Calculated properties

1. ordered YHfZn1.875Cd0.125 (space group I4mm): DFT-r2SCAN a-axis length 9.635 angstrom, unit-cell edge length c 13.86 angstrom
2. LN-type O3TiZn: DFT-PBEsol a-axis length 5.076 angstrom, unit-cell edge length c 13.73 angstrom, D_calc 5.244 g/cm^3, average nearest-neighbor distance 1.894 angstrom, average distance from Ti to its 3 nearest neighbors 1.865 angstrom [experiment: a = 5.095, c = 13.718 Å (LiNbO3 type); O3TiZn (R-3): density = 5.16 g/cm³]
3. ordered In0.375Ga0.5Al0.125Sb (space group Pm), point defect Pb(In) (site 1 of 3), 1 in 6: DFT-r2SCAN a-axis length 7.772 angstrom, unit-cell edge length b 4.472 angstrom, unit-cell edge length c 14.81 angstrom, average distance from the dopant site to its 4 nearest neighbors 2.917 angstrom, relative variation of the volume per atom 1.446 %
4. Cu4NbRh (space group F-43m), point defect Fe(Rh), 1 in 4: DFT-r2SCAN a-axis length 6.729 angstrom, average distance from the dopant site to its 16 nearest neighbors 2.816 angstrom, relative variation of the volume per atom 0.084 %
5. Ba3Mg2Cu2Sb4 (space group P-3m1), Sn substituting for Sb (4-fold site), 1 in 16: DFT-r2SCAN a-axis length 4.672 angstrom, unit-cell edge length c 17.84 angstrom, average distance from the dopant site to its 4 nearest neighbors 2.860 angstrom, relative variation of the volume per atom 0.112 %
6. In3Ga3SeTe5 (space group Cm): HSE06+D3 a-axis length 18.15 angstrom, unit-cell edge length b 4.144 angstrom, unit-cell edge length c 10.67 angstrom, D_calc 5.417 g/cm^3, average nearest-neighbor distance 2.626 angstrom, lattice parameter β (conventional cell) 104.1 degrees
7. GeO5Y2 (space group C2/c), point defect Se(Ge), 1 in 4: DFT-HSE06 a-axis length 15.30 angstrom, unit-cell edge length b 6.810 angstrom, unit-cell edge length c 10.45 angstrom, average distance from the dopant site to its 4 nearest neighbors 1.854 angstrom, relative variation of the volume per atom 0.195 %
8. Ge2SSnTe2 (space group Pm), point defect Bi(Sn) (next to 3 S and 3 Te), 1 in 4: DFT-r2SCAN a-axis length 7.383 angstrom, unit-cell edge length b 4.137 angstrom, unit-cell edge length c 11.08 angstrom, average distance from the dopant site to its 6 nearest neighbors 3.196 angstrom, relative variation of the volume per atom -1.209 %
9. AsGe2Ni9 (space group P4/mmm), point defect Si(Ge), 1 in 8: DFT-r2SCAN a-axis length 3.531 angstrom, unit-cell edge length c 10.60 angstrom, average distance from the dopant site to its 12 nearest neighbors 2.467 angstrom, relative variation of the volume per atom -0.465 %
10. scheelite-type CaMoO4, point defect Ir(Ca), 1 in 8: DFT-HSE06 a-axis length 5.238 angstrom, unit-cell edge length c 11.34 angstrom, average distance from the dopant site to its 8 nearest neighbors 2.424 angstrom, relative variation of the volume per atom -1.130 %
11. ordered Sn0.25Ge0.75 (space group R3m): DFT-r2SCAN a-axis length 4.181 angstrom, unit-cell edge length c 41.00 angstrom
12. AsAuTe (space group Pnma): DFT-r2SCAN a-axis length 12.91 angstrom, unit-cell edge length b 4.516 angstrom, unit-cell edge length c 5.777 angstrom